{"formula": "alpha-quartz silica", "sg": "P3221", "case": "Si-site P paired with Si-site Mg, M_tot = 1 μ_B at q = -2, M_tot = 0 μ_B at q = -3", "xc": "DD-r2SCAN", "remark": "one charge is never the lowest (negative U); the pair isn't bound at some charges; an unsure charge correction; such values missed their lab check", "vertical photoionization energy (electron release from charge -3) [eV]": 5.09, "vertical emission energy if radiative (hole capture at charge -3) [eV]": 5.49}